CoCsK₂O₂ in I4/mmm; r2SCAN shifted to the HSE06 gap; long-wavelength index of refraction: 1.92; optical dielectric constant: 3.68; n at 589 nm: 2.04; birefringence in the long-wavelength limit: 0.140; birefringence (λ = 589 nm): 0.249; energy at which direct absorption first reaches 1 per micrometre: 2.67 eV
CeCrO₆Zr in P4₂nm; r2SCAN+U shifted to the HSE06 gap; long-wavelength index of refraction: 2.42; optical dielectric constant: 5.86; n at 589 nm: 3.00; birefringence in the long-wavelength limit: 0.100; birefringence (λ = 589 nm): 0.545; energy at which direct absorption first reaches 1 per micrometre: 1.99 eV
paraelectric LiNbO3 in R-3c; r2SCAN shifted to the HSE06 gap; long-wavelength index of refraction: 2.27; optical dielectric constant: 5.17; n at 589 nm: 2.37; birefringence in the long-wavelength limit: 0.064; birefringence (λ = 589 nm): 0.080; constringence: 18 [experimental value: LiNbO3 (R3c): refractive index 2.29 (at 633 nm, zero field), electronic permittivity 4.5 (single crystal, at 1060 nm, square of refractive index at 1.06 um), size of the birefringence 0.09 (single crystal, at 589 nm)]
C7H9CuNO7P2 in P-1; r2SCAN+rVV10 shifted to the HSE06 gap; long-wavelength index of refraction: 1.75; optical dielectric constant: 3.06; n at 589 nm: 1.78; birefringence in the long-wavelength limit: 0.143; birefringence (λ = 589 nm): 0.153; constringence: 30
MgMn₂S₄ in P2/m; r2SCAN shifted to the HSE06 gap; long-wavelength index of refraction: 3.20; optical dielectric constant: 10.2; n at 589 nm: 3.50; birefringence in the long-wavelength limit: 0.484; birefringence (λ = 589 nm): 0.957; energy at which direct absorption first reaches 1 per micrometre: 1.48 eV
Tl2NbO3F in I4mm; r2SCAN+rVV10 shifted to the HSE06 gap; long-wavelength index of refraction: 2.28; optical dielectric constant: 5.19; n at 589 nm: 2.38; birefringence in the long-wavelength limit: 0.057; birefringence (λ = 589 nm): 0.080; constringence: 17
N₆Th₃W in Cmc2₁; r2SCAN shifted to the HSE06 gap; long-wavelength index of refraction: 2.60; optical dielectric constant: 6.75; n at 589 nm: 2.73; birefringence in the long-wavelength limit: 0.050; birefringence (λ = 589 nm): 0.057; constringence: 16
Ca₃MgSn₂ in Ibam; r2SCAN shifted to the HSE06 gap; long-wavelength index of refraction: 3.99; optical dielectric constant: 15.9; n at 589 nm: 4.71; birefringence in the long-wavelength limit: 0.087; birefringence (λ = 589 nm): 1.882; energy at which direct absorption first reaches 1 per micrometre: 0.84 eV
C₁₆H₂₆Cl₄N₂O₈Pt in P-1; r2SCAN+rVV10 shifted to the HSE06 gap; long-wavelength index of refraction: 1.76; optical dielectric constant: 3.11; n at 589 nm: 1.80; birefringence in the long-wavelength limit: 0.277; birefringence (λ = 589 nm): 0.318; constringence: 25
CaBiVO5 in P21/c; r2SCAN shifted to the HSE06 gap; long-wavelength index of refraction: 2.00; optical dielectric constant: 4.00; n at 589 nm: 2.06; birefringence in the long-wavelength limit: 0.057; birefringence (λ = 589 nm): 0.070; constringence: 24
F₆GeSr in Fm-3m; r2SCAN shifted to the HSE06 gap; long-wavelength index of refraction: 1.33; optical dielectric constant: 1.78; n at 589 nm: 1.34; constringence: 110; energy at which direct absorption first reaches 1 per micrometre: 9.42 eV; calculated absorption onset relative to the band gap: 0.72 eV
Sr2AlHO3 in I4mm; r2SCAN shifted to the HSE06 gap; long-wavelength index of refraction: 1.83; optical dielectric constant: 3.34; n at 589 nm: 1.85; birefringence in the long-wavelength limit: 0.032; birefringence (λ = 589 nm): 0.034; constringence: 43
beta-HNaO₄S; r2SCAN shifted to the HSE06 gap; long-wavelength index of refraction: 1.51; optical dielectric constant: 2.29; n at 589 nm: 1.52; birefringence in the long-wavelength limit: 0.014; birefringence (λ = 589 nm): 0.014; constringence: 86 [experimental value: HNaO4S (triclinic, P-1): refractive index 1.459 (at 589 nm, single value)]
Cd₂F₉SrTl₃ in P-3m1; r2SCAN shifted to the HSE06 gap; long-wavelength index of refraction: 1.70; optical dielectric constant: 2.90; n at 589 nm: 1.73; birefringence in the long-wavelength limit: 0.000; birefringence (λ = 589 nm): 0.001; constringence: 34
H₆Rb₂Zr in Ama2; r2SCAN shifted to the HSE06 gap; long-wavelength index of refraction: 1.89; optical dielectric constant: 3.57; n at 589 nm: 1.95; birefringence in the long-wavelength limit: 0.090; birefringence (λ = 589 nm): 0.110; constringence: 20
CsFH in I4/mmm; r2SCAN+rVV10 shifted to the HSE06 gap; long-wavelength index of refraction: 1.48; optical dielectric constant: 2.18; n at 589 nm: 1.49; birefringence in the long-wavelength limit: 0.035; birefringence (λ = 589 nm): 0.037; constringence: 72